hcp Ru(11-20) surface with a single Cl adatom per surface supercell, 80 Å² surface cell; r²SCAN; d_Ru-Cl (mean, added atom–substrate bonds) 2.38 Å
α-Al2O3 (space group R-3c), Cr on Al's site, neutral, 3 unpaired electrons, 1e20 defects/cm³, 300 K, relaxation-time approximation; r2SCAN + T-matrix and Boltzmann transport (remark: this method missed its lab check; leaves out scattering by the defect's spin or reorientation); 50% accumulation frequency of the lattice thermal conductivity 4.8 THz; phonon mean free path Λ corresponding to a normalized cumulative thermal conductivity of 50% 52 nm
diamond cubic Si (space group Fd-3m, no. 227), interstitial Au atom, charge 0, spin 1/2, about Td symmetry, nucleus: Si with 4 Si at 2.35 to 2.36 Å, 4.55 Å from the atom with the most spin, mean of 12 alike; r2SCAN on HSE06 geometries (remark: this charge is never the stable one; probably depends on the cell's size; the isotropic part lacks core polarization); A_iso(²⁹Si) -2.00 MHz; ²⁹Si anisotropic hyperfine parameter b (with A∥ = a + 2b) -0.96 MHz
gas-phase dissociation Si(OH)(OEt)3 → Si(OEt)3 + OH; r2SCAN-D4//ωB97X-D3(BJ) (remark: not checked against measurements); bond strength (BDE, 0 K) 5.62 eV
clean amorphous InGaZnO4, F atom (bonded to Si, and to In of the surface) of intact adsorbed SiF4, coverage 0.86 per nm²; r2SCAN on r2SCAN+rVV10 geometries (remark: one small patch, and a learned potential made the glass); ground-state QTAIM charge of F -0.84 e; q_Bader(F) with the core hole (hole charge included) -0.05 e; number of electrons gained by the adsorbate on core-hole formation from Bader analysis, which overestimates the charge transfer 0.19
short-circuited W(110)/Hf0.5Zr0.5O2(001)/W(110) capacitor with a polar Pca2_1 film, 8 cation planes thick, ordered alloy, bcc W strained to fit the film, abrupt single-domain model, polarization counted from cubic fluorite, with 1 O added for each outermost cation at its top interface, polarized away from the top interface; RPBE on r2SCAN+rVV10 geometries (remark: not checked against measurements); E_z in the film (+z along the out-of-plane polarization) -0.9 MV/cm
formation of [TiCl2(H2O)4]⁺ from [TiCl(H2O)5]²⁺ and Cl⁻ in water with loss of H2O; r2SCAN-D4/SMD//B3LYP-D4 with 12 explicit outer waters (remark: the same calculation in ωB97M-V/SMD missed its lab check; the method's mean absolute error on like measurements is 1.9 log units); log10 K_assoc at T = 25 °C -0.2
fluorinated (10-10)-oriented wurtzite ZnO, fluorine areal density 11.9×10¹⁴ cm⁻², reaction Zn(acac)* + F* → Zn vacancy + ZnF(acac)(g) at a top Zn atom (originally bonded to 4 F and 1 O), 1.34 nm² cell; HSE06-D3(BJ)//r2SCAN+rVV10 (remark: not checked against measurements; the surface is metastable, as it has a lower form); ΔE_des of the etch product 2.66 eV